Computed values

Compound, Space group, Case, Theory, Remark, Formation energy [eV per atom], experiment
LiMgSb, P4/nmm, -, DFT-PBEsol, -, -0.52, -
Ni2SSe, P4mm, -, DFT (LDA), -, -0.34, -
InB6N7, Fmm2, -, r²SCAN+D3(BJ), doubtful: it includes the strain energy of another functional's geometry, -0.98, -
tetrairon nitride (Fe4N), P-43m, -, DFT (LDA), doubtful: it includes the strain energy of another functional's geometry, 0.11, "formation enthalpy -11.1 kJ/mol (cubic, 298 K)"
MnPtAgAl, F-43m, -, DFT-PBEsol, -, -0.31, -
Cd4Fe6O13, Fmm2, -, PBE+U, -, -1.52, -
Ni2AuSn, Fm-3m, -, MACE-MPA-0 (machine-learned potential), -, -0.11, -
LiRhCuBi, F-43m, -, DFT-PBEsol, -, -0.07, -
HfGeSi2O8, Cmm2, -, DFT-r2SCAN, doubtful: it includes the strain energy of another functional's geometry, -2.66, -
Ti2N2S, Cmc2_1, -, DFT-PBEsol, -, -1.30, -
Ag3Pd3Sn2, Pmm2, -, DFT-PBE, -, -0.23, -
Sn3Ge5, Pm, -, DFT-PBE, doubtful: it includes the strain energy of another functional's geometry, 0.09, -
Gd2IrGa3, P6_3/mmc, -, PBE+U, -, -0.69, -
RhCo3, R-3m, -, DFT-r2SCAN, doubtful: it includes the strain energy of another functional's geometry, 0.03, -
LiPdMnF6, P42nm, -, PBE+U, -, -2.42, -
TiSiC2, R3m, -, DFT-r2SCAN, -, -0.23, -
NbTi2VS8, P2/m, -, SevenNet-0 (machine-learned potential), -, -0.98, -
ordered Hg0.5Zn0.5Se, P3m1, P3m1 order with 12% unlike pairs, PET-OMAD-S+D3(BJ) (machine-learned potential), -, -0.34, -
NaLi5Mn3F18, C2, -, PBE+U, -, -2.88, -
phosphorus pentasulfide (P2S5), Fdd2, -, DFT-PBEsol, -, -0.08, P4S10 (P-1): formation enthalpy -309 kJ/mol (298 K)
Ca2AgGe, Amm2, -, DFT-PBE, doubtful: it includes the strain energy of another functional's geometry, -0.43, -
B4Ge, R-3m, -, MACE-MPA-0 (machine-learned potential), -, 0.29, -
As2S2Te, I4_1md, -, r²SCAN+D3(BJ), -, -0.01, -
ordered PbS0.5Se0.5, P4/nmm, -, DFT (LDA), doubtful: it includes the strain energy of another functional's geometry, -0.57, -